At the DFT-PBEsol level, titanium(II) selenide (P63/mmc) (remark: without LO-TO splitting) shows a highest optical phonon frequency at Γ of 274 cm-1.
At the DFT-r2SCAN level, TiMoNbC3 (C2) shows a volume per atom of 10.5 Å³/atom.
At the SCAN level, MoHf2 (P4/mmm) (on the lattice of Ta2Mo) shows an average DOS within approximately ±0.2 eV of the Fermi level of 1.223 states/eV per atom.
According to DFT-r2SCAN, IrCo3Sc2 (R-3m) has a heat of formation of -0.39 eV per atom.
According to DFT-PBEsol, layered hexagonal MoMgN2 (+1% uniaxial strain along [0001]) has a calculated Eg (direct) of 1.694 eV.
At the DFT-r2SCAN level, HfSe (P63/mmc) shows an average DOS within approximately ±0.2 eV of the Fermi level of 0.270 states/eV per atom and a mean Fermi velocity ⟨vF⟩ of 5.560 10⁵ m/s.
According to PET-OMat-S (machine-learned potential), GaAu2MgBa (I-4m2) has a lowest Γ-point phonon frequency excluding acoustic modes (imaginary reported as negative) of 56.25 cm-1.
According to BEEF-vdW, Cu4Sc3YSi4 (C2/m) has an average DOS within approximately ±0.4 eV of the Fermi level of 0.439 states/eV per atom.
At the PBE0+SOC level, AuAgBa2O4 (C2/m) (+1.12% shear strain between [100] and [001]) shows a calculated Eg (direct) of 3.012 eV, an E(ε) − E(0) of 0.230 meV per atom and a shear stress τ of 0.369 GPa.
According to DFT-PBEsol, Zn2Hg4S3Se3 (P3m1) (-2.25% biaxial strain in the (0001) plane) (remark: without LO-TO splitting) has a highest optical phonon frequency at Γ of 324 cm-1.
At the DFT-PBEsol level, GaCuHf (P-6m2) (on the lattice of HfAuGa) shows an average DOS within approximately ±0.4 eV of the Fermi level of 0.566 states/eV per atom and a Γ-point frequency of the computational cell's topmost phonon branch of 193.9 cm-1.
According to DFT-PBEsol, HgCu2SiSTeSe2 (Cm) has a Voigt–Reuss–Hill shear modulus of 25.28 GPa, a Hill Young's modulus EH of 67.48 GPa, a Γ-point frequency of the computational cell's topmost phonon branch of 449.4 cm-1, an energy relative to the composition-weighted average of Cu2HgSiSSe3 and Cu2HgSiSTe3 in their Cm forms of 4.460 meV per atom, a Poisson's ratio (Voigt–Reuss–Hill average) of 0.335 and a longitudinal wave speed cL in a polycrystal of 4.035 km/s.
At the DFT-r2SCAN level, CoFeB2 (Imm2) shows a volume per atom of 8.3 Å³/atom.
At the BLYP level, PbHgMg2 (Fm-3m) shows a longitudinal wave speed cL in a polycrystal of 2.227 km/s, a vt (polycrystal) of 0.733 km/s and a θD^el of 85.10 K.
According to r2SCAN-L, CdZn2TeO6 (R3) has a calculated band gap Eg of 1.23 eV.
According to DFT-PBEsol, HfTiZr2N (Pmmm) has a volume per atom of 16.9 Å³/atom.
According to DFT-PBEsol, Al2CaP2 (R-3m) has an elastic constant C44 of 42.10 GPa, a Poisson's ratio (Voigt–Reuss–Hill average) of 0.234, a longitudinal wave speed cL in a polycrystal of 7.325 km/s, a vt (polycrystal) of 4.315 km/s and a θD^el of 515.8 K.
At the TASK level, Lu2S2Te (Immm) (remark: doubtful) shows an electron effective mass m* of 0.66 m0.
At the QSGW level, NaBaSF (P4/nmm) shows a calculated band gap Eg of 5.93 eV.
According to DFT-r2SCAN, Zn5CdS4Se2 (P3m1) (+1.12% shear strain between [11-20] and [1-100]) has a lowest Γ-point phonon frequency excluding acoustic modes (imaginary reported as negative) of 29.41 cm-1.
According to DFT-r2SCAN, Ni4PtMn (Cmmm) (-1.5% uniaxial strain along [100]) has a d_max from Pt to its first coordination shell of 2.615 Å and an average Poisson strain of 0.563 %.
According to HISS, Al6P2As3Sb (P-4m2) (remark: doubtful) has a hole effective mass mh* harmonically averaged over directions of 0.404 m0.
According to r2SCAN+D3(BJ)-ATM, Ga4Ca2SO7 (R3m) has a volume per atom of 12.3 Å³/atom.
According to r2SCAN+D3(BJ), ordered SnS1.25Se0.75 (Pm) has a lowest Γ-point phonon frequency excluding acoustic modes (imaginary reported as negative) of 24.30 cm-1.